DFT results

* TiAsTe (Immm, No. 71): r²SCAN mean on site force constant (Ti) 163 N/m, mean on site force constant (As) 126 N/m, mean on site force constant (Te) 131 N/m
* ZrRh$_{3}$B (Pm$\bar{3}$m, No. 221): r²SCAN mean on site force constant (Zr) 105 N/m, mean on site force constant (Rh) 172 N/m, mean on site force constant (B) 232 N/m
* BaCaMgSbP (Cmc2$_{1}$, No. 36): r2SCAN+rVV10 mean on site force constant (Ba) 66 N/m, mean on site force constant (Ca) 70 N/m, mean on site force constant (Mg) 81 N/m, mean on site force constant (Sb) 89 N/m, mean on site force constant (P) 92 N/m
* CoIn2SnO6 (R3): r2SCAN+U mean on site force constant (Co) 154 N/m, mean on site force constant (In) 263 N/m, mean on site force constant (Sn) 414 N/m, mean on site force constant (O) 196 N/m